orthorhombic LuSc3In2F14 [Imm2]; r2SCAN; lowest photon energy hν with α ≥ 10 μm⁻¹: 4.748 eV; optical reflectance for 589 nm light: 7.053 %; n at 589 nm: 1.723; extinction coefficient k at 589 nm: 0.000; n at 193 nm: 1.284; extinction coefficient k at 193 nm: 0.772
monoclinic Na5CuAs2 [C2/m]; M06-HF; lowest photon energy hν with α ≥ 10 μm⁻¹: 5.888 eV; optical reflectance for 589 nm light: 12.40 %; n at 589 nm: 2.087; extinction coefficient k at 589 nm: 0.000; n at 193 nm: 3.384; extinction coefficient k at 193 nm: 1.021
monoclinic BaCuNiF6 [C2]; r2SCAN; lowest photon energy hν with α ≥ 10 μm⁻¹: 5.851 eV; optical reflectance for 589 nm light: 4.380 %; n at 589 nm: 1.529; extinction coefficient k at 589 nm: 0.000; n at 193 nm: 1.581; extinction coefficient k at 193 nm: 0.225
tetragonal BeAg2SiSe4 [I-4]; HLE17; lowest photon energy hν with α ≥ 10 μm⁻¹: 3.013 eV; optical reflectance for 589 nm light: 20.58 %; n at 589 nm: 2.661; extinction coefficient k at 589 nm: 0.001; n at 193 nm: 2.193; extinction coefficient k at 193 nm: 1.657
Cu2ZnSnSe4 [Fmm2]; AK13; lowest photon energy hν with α ≥ 10 μm⁻¹: 1.186 eV; optical reflectance for 589 nm light: 25.38 %; n at 589 nm: 2.679; extinction coefficient k at 589 nm: 0.908; n at 193 nm: 2.287; extinction coefficient k at 193 nm: 1.482
cubic Ca6SnSiNF [F-43m]; BEEF-vdW; lowest photon energy hν with α ≥ 10 μm⁻¹: 1.005 eV; optical reflectance for 589 nm light: 40.38 %; n at 589 nm: 3.558; extinction coefficient k at 589 nm: 1.759; n at 193 nm: 0.917; extinction coefficient k at 193 nm: 1.329